Calculated properties

Q: What does DFT (r2SCAN) give for cubic ZnAuScY (F-43m)?
A: The R(450 nm) is 33 %, the R(550 nm) is 37 %, the R(633 nm) is 46 % and the R(650 nm) is 48 %.

Q: What does DFT (r2SCAN) give for orthorhombic FeAsSe (Pmn21)?
A: The average volume per atom is 16.3 Å3/atom.

Task: estimate the hybrid DFT (HSE06) result for orthorhombic Rb5OIBr2 (Immm).
Answer: theoretical bandgap energy 2.06 eV

Q: What does DFT (r2SCAN) give for hexagonal Sn2Al3AuLa3 (P-62m)?
A: The magnitude of e²qQ/h at the Al site is 3.96 MHz, the max. NQR freq. (Al) is 1.19 MHz, the EFG V_zz (Sn) is -23.6 ×10²¹ V/m² and the η_Q(Sn) is 0.00.

Task: estimate the DFT (r2SCAN) result for Ni2MnAl (P4/mmm).
Answer: width of the hyperbolic frequency range 0.00 eV and average interband contribution to Im(ε) in the 800–2500 nm range 24

Q: What does r2SCAN+rVV10 give for C10H18CuN6S2 (P-1)?
A: The total magnetic moment per atom is 0.03 μ_B/atom.

Q: What does r2SCAN+rVV10 give for C6H12ClNO3 (P21)?
A: The average QTAIM charge of C is 0.48 e, the average QTAIM charge of H is 0.22 e, the average QTAIM charge of O is -1.18 e, the average QTAIM charge of N is -1.15 e and the average QTAIM charge of Cl is -0.76 e.

Q: What does DFT (r2SCAN) give for TiWCo6 (Cmmm)?
A: The saturation magnetic polarisation J_s is 0.47 T and the degree of spin polarisation at the Fermi energy is -90 %.

Task: estimate the r2SCAN+rVV10 result for monoclinic UBr3Cl (C2/m).
Answer: effective electron mass at 12° to the [10−1] direction 2.6 mₑ, electron effective mass along b 3.0 mₑ and effective electron mass at 12° to the [101] direction 13 mₑ

Task: estimate the r2SCAN+rVV10 result for monoclinic Y6Si2SbTe3 (C2/m).
Answer: unscreened plasma energy of the conduction electrons 2.95 eV, smallest eigenvalue of the unscreened plasma frequency tensor 2.66 eV, position of the lowest plasmon resonance 0.79 eV, threshold photon energy ħω_ib for interband absorption 0.87 eV, energy width of the transparent range above the plasmon 0.08 eV and absorptance averaged over the solar spectrum in the opaque limit 63 %

Q: What does DFT (r2SCAN) give for orthorhombic ZnHgS2 (Pmc21)?
A: The average QTAIM charge of Hg is 0.60 e, the average QTAIM charge of Zn is 0.97 e and the average QTAIM charge of S is -0.79 e.

Q: What does DFT (r2SCAN) give for monoclinic FeLa2Si2 (C2/m)?
A: The total magnetic moment per atom is 0.00 μ_B/atom.